r2SCAN meta-GGA gives AuSi7O16 in No. 5 an average volume per atom of 14.6 Å³ per atom.
r2SCAN meta-GGA gives TiTa2 intermetallic in No. 136 an average volume per atom of 17.7 Å³ per atom.
r2SCAN meta-GGA predicts that the titanium nitride Ti5N2 in No. 15 has an average volume per atom of 13.1 Å³ per atom.
r2SCAN meta-GGA predicts that the chromium niobium oxide Cr2Nb3O12 in No. 18 has an average volume per atom of 15.7 Å³ per atom.
r2SCAN meta-GGA predicts that the lanthanum niobium oxide LaNb3O9 in No. 11 (NM calculation) has an average volume per atom of 14.1 Å³ per atom.
r2SCAN meta-GGA gives Sc4AsSe2 in No. 63 an average volume per atom of 21.0 Å³ per atom.
r²SCAN+rVV10 predicts that Cu2ZnGeTe2S2 in C2 has an average volume per atom of 22.2 Å³ per atom.
r2SCAN meta-GGA gives the uranium hafnium nitride UHfN2 in No. 141 an average volume per atom of 13.1 Å³ per atom.
r²SCAN+rVV10 predicts that the calcium zinc oxide Ca5ZnO6 in No. 5 has an average volume per atom of 13.0 Å³ per atom.
r2SCAN meta-GGA gives Cu2ZrSeS2 in C2/m an average volume per atom of 20.2 Å³ per atom.
r2SCAN meta-GGA gives the cobalt aluminum germanide Co2AlGe in No. 225 an average volume per atom of 11.5 Å³ per atom.
HSE06 hybrid DFT gives Ba3Si6O12N2 in No. 147 an average volume per atom of 13.9 Å³ per atom.